Na2CdSnO4 in I-4
functional: r2SCAN
formation energy from the elements: -1.60 eV/atom

tetragonal PdNiLaAs2 in I-4m2, biaxially strained by +1.5% in the (110) plane, cell otherwise fixed
functional: PBEsol
average DOS within approximately ±0.2 eV of the Fermi level: 0.420 states/eV per atom
strain energy per atom: 6.263 meV per atom
mean biaxial stress (tension positive): 3.518 GPa

chalcopyrite LiInTe2 in I-42d, +0.8% biaxial strain in the (110) plane
functional: PBEsol
remark: without LO-TO splitting
top zone-centre optical mode: 324 cm⁻¹

orthorhombic Zn3Cd2MgS6 in Pmm2
functional: r2SCAN
ρ: 4.029 g/cc
average nearest-neighbor distance ⟨dNN⟩: 2.396 angstrom
unit-cell edge length a: 3.936 angstrom
lattice parameter b: 3.939 angstrom
length of lattice vector c: 16.95 angstrom
mean S-site bond distance (CN = 4): 2.425 angstrom

cubic AcSCl in F-43m, -1% (111) biaxial strain
functional: BEEF-vdW
volume per atom: 29.5 Å^3/atom

cubic RuMn4Ta in F-43m
functional: BEEF-vdW
minimum optical phonon frequency ω_min at the Γ point (imaginary modes negative): 110.7 cm⁻¹

cubic V3Si in Pm-3m
functional: HSEsol
average DOS within approximately ±0.2 eV of the Fermi level: 0.884 states/eV per atom
average Fermi velocity: 2.450 10⁵ m/s

MgZnO2 in P-4m2
functional: QSGW
theoretical electronic band gap: 5.56 eV
experiment: Mg0.5Zn0.5O (alloy): band gap 4.5 eV (film, metastable solid solution)